Calculated properties

With HSE06, we obtain for trigonal MnTiTe4 (P-3m1) a density of electronic states g(E) within roughly 0.4 eV on either side of the Fermi level of 0.349 states/eV per atom, a spin polarisation in the vicinity of the Fermi level of 56.65 % and a largest single-site spin moment (m_max) of 3.982 μB.
With PBEsol, we obtain for the (100) surface of Pd8SbSe2 (C2/m) (20.9 Å film) a surface energy σ of 0.73 J/m^2.
With PET-OMAD-S+D3(BJ) (machine-learned potential), we obtain for the (010) surface of CaV2O6 (C2/c) (9.8 Å film) a surface energy σ of 0.66 J/m^2.
With HISS, we obtain for a neutral Au-on-Nb antisite (site 3 of 6) in Nb13Au3 (Pmmm) (32-atom cell) a density of electronic states g(E) within roughly 0.4 eV on either side of the Fermi level of 0.740 states/eV per atom.
With HSE06, we obtain for the (010) surface plane of triclinic PbCuAsO4 (P-1) (11.4 Å film) a calculated band gap of 3.32 eV.
Calculations on neutral cadmium on the tellurium site (next to 2 Cd and 2 Zn) in tetragonal ZnCd4SeTe4 (I-4m2) (30-atom cell, from the pure elements) with r2SCAN yield a defect formation energy of 3.37 eV.
Calculations on a neutral Ca vacancy in Ca2TiVO6 (C2/m) (40-atom cell) with r2SCAN yield an average outward relaxation of the first-neighbor shell around the defect of 0.073 Å and a max. displacement of host atoms of 0.217 Å.
With HSE06+D3(BJ), we obtain for monoclinic Nb2PdSe2S4 (C2/m) (remark: doubtful: it includes the strain energy of another functional's geometry) an excess enthalpy over a mechanical mixture of C2/m PdNb2S6 and C2/m PdNb2Se6 of -8.628 meV/atom.
Calculations on trigonal AlNi4Hf2Mg (P-3m1) with r2SCAN+rVV10 yield a cell volume per atom of 14.5 Å³/atom.
Calculations on rhombohedral In2Ni2Mg3 (R-3m) with BEEF-vdW (remark: doubtful: it includes the strain energy of another functional's geometry) yield a formation energy per atom of -0.14 eV atom⁻¹.
With HSE06, we obtain for the (110) surface of RuIrCuAl (P4mm) (6.1 Å film) (remark: doubtful: it includes the strain energy of another functional's geometry) a surface energy σ of 2.28 J/m^2.
Calculations on neutral calcium on the strontium site in triclinic Zn2CaSrAs3 (P-1) (28-atom cell, from the pure elements) with r2SCAN yield a defect formation energy of 0.21 eV.
With optB86b-vdW, we obtain for rhombohedral GaHf2N (R-3m) (remark: doubtful: it includes the strain energy of another functional's geometry) a formation energy per atom of -1.21 eV atom⁻¹.
Calculations on a substitutional selenium impurity at the phosphorus site in orthorhombic Mo5B2P (Fmmm) (1 in 4) with r2SCAN+SOC yield a density of electronic states g(E) within roughly 0.4 eV on either side of the Fermi level of 0.623 states/eV per atom.
Calculations on a neutral indium self-interstitial in triclinic Al5InPAs5 (P1) (36-atom cell, from the pure elements) with r2SCAN (remark: doubtful) yield a defect formation energy of 4.73 eV.
With PBEsol, we obtain for the (10-10) surface of Ta2RuAl3 (P63/mmc) (13.3 Å film) a density of electronic states g(E) within roughly 0.2 eV on either side of the Fermi level of 0.632 states/eV per atom.